Computed values

monoclinic zirconium(IV) oxide, (F_O–Ga_Zr) defect complex, in its lowest form at each charge
functional: HSE06 hybrid DFT
remark: it may have changed its form; not checked against measurements
change in defect formation energy at -2% biaxial strain in the (001) plane for charge state -2, with the Fermi level at the VBM: 294 meV

rhombohedral lanthanum aluminium oxide, (Hf_Al–H_i) defect complex, in its lowest form at each charge
functional: HSE06 hybrid DFT
remark: rough, as the host's stress is far from linear; it may have changed its form; not checked against measurements
change in defect formation energy at -2% biaxial strain in the (001) plane for charge state 0: 1036 meV
formation energy at +1% strain under [100] uniaxial stress relative to the unstrained crystal, charge state 0, energetically most favourable orientation: -202 meV